Computed values

Formula & System & Theory & Remark & Result \\
\hline
reaction Ru(EtCp)(dmpd)(g) + 28 O3(g) → Ru(s) + 14 CO2(g) + 10 H2(g) + 28 O2(g) & dmpd: 2,4-dimethylpentadienyl & optB88-vdW//rev-vdW-DF2 & this method missed its lab check, putting depositions too far uphill & electronic reaction energy ΔEr -92.85 eV; reaction free energy ΔG(T = 200 °C, pi = 1 bar for each gas) -109.03 eV; reaction free energy ΔG(T = 300 °C, pi = 1 bar for each gas) -112.14 eV; reaction free energy ΔG(T = 400 °C, pi = 1 bar for each gas) -115.21 eV \\
gas-phase dissociation ClNO⁺ (in loosely held pieces) → NCl⁺ + O & - & ωB97M-V//ωB97X-D3(BJ) & not checked against measurements & fragmentation energy at 0 K 5.55 eV \\